Q: What does r2SCAN shifted to the HSE06 gap give for Ag2GeF6 (space group No. 14)?
A: The long-wavelength refractive index is 1.54, the ε_inf is 2.36, the n(589 nm) is 1.55, the birefringence in the long-wavelength limit is 0.004, the birefringence at 589 nm is 0.005 and the Abbe number V_d is 67.

Q: What does r²SCAN give for ZrPt5Si (space group No. 123)?
A: The density of states at the Fermi energy is 0.18 per eV per atom.

Q: What does r2SCAN shifted to the HSE06 gap give for Rb3LiTc2O8 (space group P-3m1)?
A: The long-wavelength refractive index is 1.95, the ε_inf is 3.82, the n(589 nm) is 1.43, the birefringence in the long-wavelength limit is 0.093, the birefringence at 589 nm is 0.700 and the lowest photon energy with direct absorption coefficient α_dir ≥ 1 μm⁻¹ is 1.74 eV.

Task: estimate the r²SCAN result for Y3NiPd2 (space group P4/mmm).
Answer: Y 4d PDOS at E_F (states/eV/Y atom) 0.64, Ni 3d PDOS at E_F (states/eV/Ni atom) 0.53 and Pd 4d PDOS at E_F (states/eV/Pd atom) 0.17

Task: estimate the r²SCAN result for SrYAgS3 (space group No. 11).
Answer: compression modulus 55 GPa

Q: What does r²SCAN give for FeNi3P2 (space group No. 72)?
A: The ε_2^inter(0.5 eV) is 45, the ε_2^inter(0.75 eV) is 39, the ε_2^inter(1 eV) is 40, the ε_2^inter(1.25 eV) is 35, the ε_2^inter(1.5 eV) is 25 and the ε_2^inter(2 eV) is 19.

Q: What does r²SCAN give for Ni15RhZn4 (space group No. 123)?
A: The per-atom electron population of the occupied Ni(3d) states is 8.9, the centroid of the occupied Ni 3d PDOS (E_F = 0) is -1.98 eV, the per-atom electron population of the occupied Rh(4d) states is 8.4, the centroid of the occupied Rh 4d PDOS (E_F = 0) is -3.32 eV, the per-atom electron population of the occupied Zn(3d) states is 10 and the centroid of the occupied Zn 3d PDOS (E_F = 0) is -7.31 eV.

Task: estimate the r²SCAN result for V6Mn5Si (space group Immm).
Answer: net magnetization 0.1 μB per atom